DFT results

HSE06 predicts that the Sn_Ge-N_Ge complex in diamond-cubic Ge (Fd-3m) (spin magnetic moments of 1 and 0 μB in charge states 0 and -1, respectively) (remark: from an extrapolated curve; such values missed their lab check) has a Franck–Condon shift dFC in charge state 0, from the geometry of charge state -1 of 0.53 eV.
rev-vdW-DF2 predicts that solid Sn3(Me)6S3 (molecular crystal, sp. gr. P21/c, Z(primitive) = 8) (remark: this method missed its lab check on differences between like compounds; melting and decomposition are ignored; this method overstates metal-organics' vapor pressures, on average over tenfold; this functional's sublimation energies depend on the pseudopotentials) has a decimal logarithm of the saturated vapour pressure in Pa at 25 °C of -2.6, a decimal logarithm of the saturated vapour pressure in Pa at 75 °C of 0.2, a decimal logarithm of the saturated vapour pressure in Pa at 125 °C of 2.3, a decimal logarithm of the saturated vapour pressure in Pa at 175 °C of 3.9 and a T_sub at a vapor pressure of 1 Torr of 393 K.
PBEsol on r2SCAN geometries predicts that vacancy-assisted platinum migration in ScAl (Pm-3m) (Sc-site substitutional–vacancy pair, vacancy also on the Sc site) (remark: not checked against measurements; the whole cell distorts, so it may depend on the cell's size; an upper bound; activation energies built on it missed their lab check) has a migration energy for three-dimensional diffusion of 1.11 eV and a maximum saddle-point energy of the dopant-moving jumps, with the lowest dopant–vacancy pair as zero of 1.02 eV.
r2SCAN+rVV10 predicts that the reaction (O)2ZrCl2* + H2O → (O)2ZrCl(OH)* + HCl (co-reactant's ligand exchange; following O-H* + ZrCl4 → O-ZrCl3* + HCl and then O-H* + O-ZrCl3* → (O)2ZrCl2* + HCl; the grafted Zr is bonded to two O and one OH of the surface) on non-crystalline SiO2 bearing 4.1 surface OH groups per nm² (simulation box cross-sectional area: 1.45 nm2) (remark: one patch of a glass that a learned potential made) has a saddle-point distance R(Zr···O) of the bond formed in the reaction of 2.00 Å, a saddle-point distance R(H···O) of the bond formed in the reaction of 1.02 Å, a saddle-point distance R(H···Cl) of the bond formed in the reaction of 1.44 Å, an interatomic O-H distance at the TS for the shorter of two bonds that break of 1.36 Å, a transition-state O-H bond length, longer of the two bonds broken of 1.56 Å and a saddle-point distance R(Zr···Cl) of the bond broken in the reaction of 2.76 Å.
HSE06 predicts that Ge on La's site next to Si on La's site in hexagonal La2O3 (P-3m1) (charge -1, spin 1/2, about C1 symmetry, nucleus: La with 7 O at 2.39 to 2.88 Å, 3.48 Å from the atom with the most spin) (remark: this charge is never the stable one; the isotropic part lacks core polarization) has a ¹³⁹La A-tensor principal component (smallest in magnitude) of 50.5 MHz, a principal ¹³⁹La hyperfine coupling of second-largest magnitude of 51.2 MHz and a largest-magnitude principal value of the HFC tensor A(¹³⁹La) of 88.7 MHz.
r2SCAN predicts that a Ni_Ti center in Pb2ZrTiO6 (R3m) has a nearest-neighbour Ni–O distance, charge state +2 of 1.84 Å, an off-center displacement of Ni (charge state +2) of 0.32 Å, a nearest-neighbour Ni–O distance, charge state 0 of 1.90 Å, an off-center displacement of Ni (charge state 0) of 0.14 Å, a nearest-neighbour Ni–O distance, charge state -1 of 1.91 Å and an off-center displacement of Ni (charge state -1) of 0.13 Å.
RPBE gives Co at the coincidence interface of Ir(111) with bcc Ta(110) (1 solute per 0.77 nm², 6:5 surface unit cell match, twist angle 19.5°, Ta strain 0.8% and -1.3%) (remark: not checked against measurements; an idealized interface, with no sites tried inside the Ta) a ΔE_seg for the most stable segregation site, bulk Ir substitutional reference (negative = attractive) of -0.06 eV.
r2SCAN predicts that an O atom (bonded to 3 Ga; 3.19 Å from the defect) at an O vacancy holding two H (charge 0; as two H on metals; the missing O was bonded to 3 Ga and 1 Zn; nearest metals Ga at 1.7 Å, Ga at 2.0 Å, Ga at 2.4 Å, Zn at 2.7 Å and Ga at 3.5 Å) in a-In–Ga–Zn–O with cation ratio In:Ga:Zn = 1:4:1 (remark: not checked against measurements; a learned potential made the glass; with the core hole its sign may differ) has an initial-state O 1s core-level binding energy shift relative to the O average in the defect-free film of 0.28 eV and an O 1s BE shift (initial state only, same atom, defective minus pristine) of 0.06 eV.
r2SCAN with semicore states predicts that a Ga atom (bonded to 5 O at 1.90 to 2.03 Å) in a-In–Ga–Zn–O with cation ratio In:Ga:Zn = 1:2:1 (melt-quench model no. 8, without defects) (remark: such values missed their lab check; a learned potential made the glass) has a ⁷¹Ga QCC (C_Q) of 5.7 MHz.
HSE06 on r2SCAN geometries gives a Zn atom (bonded to 3 O and 1 H; to 4 O without the defect; 1.66 Å from the defect) at an O vacancy holding one H (charge -1; as H on metal; the missing O was bonded to 1 In, 1 Ga and 2 Zn; nearest metals In at 2.0 Å, Zn at 2.0 Å, Zn at 2.1 Å, Ga at 2.2 Å and Zn at 3.4 Å) in amorphous In-Ga-Zn oxide (In:Ga:Zn = 1:1:2) (remark: such values missed their lab check; a learned potential made the glass; metals trap two of the electrons, and in HSE06 such forms are almost never as stable as charge +1) a QCC C_Q for Zn-67 of -20.7 MHz.
HSE06 gives an Ir_In center in cubic In2O3 (charge +1, spin 1/2, on the In site with 6 O at a mean 2.18 Å, about Ci symmetry, nucleus: Ir with 6 O at 2.00 to 2.06 Å, part of the defect and with the most spin) an atomic spin population (Voronoi partitioning) of 0.740 electrons, a local s-channel spin population (PAW-sphere projection) of 0.051 electrons, a net p-electron spin within the atom's projector augmented-wave sphere of 0.005 electrons and a d contribution to the site's PAW-sphere spin magnetisation of 0.739 electrons.
HSE06-D3(BJ)//r2SCAN+rVV10 predicts that the reaction GaBr2* + F* + HBr(g) → GaBr3* + HF(g) at a top Ga atom (originally bonded to 3 N and 3 F) on GaN(0001):F (3 F per 4 top Ga) (periodic surface cell, 1.40 nm² in area) (remark: not checked against measurements; a state may be metastable; the polar slab has an unscreened field) has a ΔE_rxn for the ligand-uptake step of -0.76 eV.
PBEsol predicts that an SnS-type monolayer of SnSiSe2 (Si and Se above, Sn and Se below) (in a form with no polar shift, on its own relaxed lattice) (remark: not checked against measurements; the gap closes away from the polar form, so it's sensitive to the k-mesh) has an energy difference ΔE relative to the polar phase of 90.77 meV per 4-atom cell.
PBEsol predicts that the band of the torsion of OH bonded to Hf (mixed with the motion of the slab's own bonds; one mode per cell) at the reacting site before the step O-H* + TiCl4 → O-TiCl3* + HCl on hydroxylated m-HfO2(-111) surface (OH coverage: 2.3 nm⁻² terminal, 2.3 nm⁻² bridging) (computational cell 1.3 nm² in area) (remark: not checked against measurements; less sure, as it couples to atoms that were held; rough, from few k-points) has an IR band intensity per simulation cell (sum over both field directions parallel to the surface) of 200 km/mol.
r2SCAN+rVV10//rev-vdW-DF2 predicts that the reaction Al(Me-amd)I2* → AlI2* + Me-amd* on Al/Cu-terminated η2-CuAl(001) (axes b < c < a) (Me-amd: N,N'-dimethylacetamidinate) (remark: the same calculation in rev-vdW-DF2 missed its lab check) has an intrinsic activation energy of the surface step, from the adsorbed reactant of 0.54 eV and an ETS − E(gas-phase reactant) of -2.21 eV.
DD-RSH-CAM gives Ti on Ga's site in luzonite Ga3AlAs4 (P-43m) (an ordered alloy) (remark: less sure for a partly filled d or f shell; this method missed its lab check) a trap level Et − Ev (0/+) of 0.22 eV, a trap depth Ec − Et (0/+) of 1.67 eV, a trap level Et − Ev (−/0) of 1.28 eV and a trap depth Ec − Et (−/0) of 0.61 eV.